Computed values

r²SCAN gives the (031) surface of MnFe2N3 in Imm2 a surface energy per unit area of 1.33 J/m². r²SCAN gives monoclinic B10 C1 Si3(001) surface in Cm (remark: may be polar) a surface energy per unit area of 2.22 J/m². Experimentally, TiO2 (rutile, P42/mnm) has a mean surface energy of 2.2 J/m² (surface enthalpy). r²SCAN predicts that monoclinic titanium(IV) oxide(403̄) surface in C2 has a surface energy per unit area of 0.89 J/m². r²SCAN predicts that trigonal Bi1 Ga1 O3(022̄1) surface in P3₁ has a surface energy per unit area of 1.08 J/m². r²SCAN predicts that the (151) surface of Fe4CoB3 in Cmcm has a surface energy per unit area of 2.40 J/m². r²SCAN gives trigonal silver gallium disulfide(011̄1) surface in P3m1 a surface energy per unit area of 0.26 J/m². r²SCAN gives tetragonal Al2 Os1(001) surface in I4/mmm a surface energy per unit area of 2.13 J/m². r²SCAN predicts that orthorhombic Ge1 Sc3 Se2(010) surface in Immm has a surface energy per unit area of 0.67 J/m². r²SCAN gives trigonal Be1 Li1 N8 Sc5 V2(0001) surface in P3m1 a surface energy per unit area of 0.75 J/m². r²SCAN gives the (10-12) surface of Ni5P4 in P3m1 (no spin) (remark: perhaps lowered by a distortion) a surface energy per unit area of 0.82 J/m². r2SCAN+rVV10 gives monoclinic Ag1 Ga1 Se3 Zn1(001) surface in Cm a surface energy per unit area of 0.55 J/m². r²SCAN gives rhombohedral Co3 Zr1(011̄2) surface in R3̄m a surface energy per unit area of 2.23 J/m².